DFT results

With r2SCAN, we obtain for Al2 Co1 Fe1 (I4/mmm, tetragonal) a maximum local magnetic moment of 1.96 μ_B, a magnetic polarization J of 0.00 T and an absolute value of the spin polarization at E_F of 0.00 %. Calculations on Hg2 In1 Li1 S4 (I-42m, tetragonal) (light: 638, lifetime: 1, gap: HSE06, bands: semilocal) with HSE06, with r2SCAN's spin-orbit correction yield a calculated cell absorber E_g of 1.78 eV. With r2SCAN, we obtain for the (017) B4 Mn1 Ta2 surface (Immm, orthorhombic) a work function of 4.47 eV. With r2SCAN, we obtain for C1 Hf1 V2 (P4/nmm, tetragonal) a bulk elastic modulus of 172 GPa. Calculations on SrMn2P2 (I4/mmm) with the RPA on formation and cohesion (on r2SCAN's orbitals) yield an E_coh (RPA) of 3.55 eV/atom. Calculations on O6 Os2 Pd1 (Immm, orthorhombic) with r2SCAN yield a maximum local magnetic moment of 0.59 μ_B, a magnetic polarization J of 0.00 T and a magnetic energy difference ΔE = E_other − E_FM (lowest-energy other order) of -23 meV per magnetic atom. With r2SCAN, we obtain for Mn4 N5 W1 (I-4, tetragonal) a D_calc of 6.50 g/cm³, an energy relative to competing phases of 29 meV atom⁻¹, a cohesive energy of the solid of 5.06 eV/atom and a N(E_F) of 0.34 per eV per atom. With HSE06, we obtain for Cl2 Li5 P1 S4 (Amm2, orthorhombic) a calculated electronic band gap of 3.87 eV. Calculations on N1 Sc3 Zr1 (P-3m1, trigonal) with r2SCAN yield an average volume per atom of 19.0 Å³/atom. With r2SCAN, we obtain for the (11-1) Ca1 Mn1 P2 Zn1 surface (P21/m, monoclinic) an ionization energy of 3.93 eV. With r2SCAN+D4, we obtain for the (311) Cd1 Ge1 Li2 surface (F-43m, cubic) (remark: perhaps lowered by a distortion) a surface energy σ of 0.76 J m-2. Calculations on PdIr2S4 (P21/c) with r2SCAN+rVV10 yield a D_calc of 8.83 g/cm³ and a cohesive energy of the solid of 5.06 eV/atom.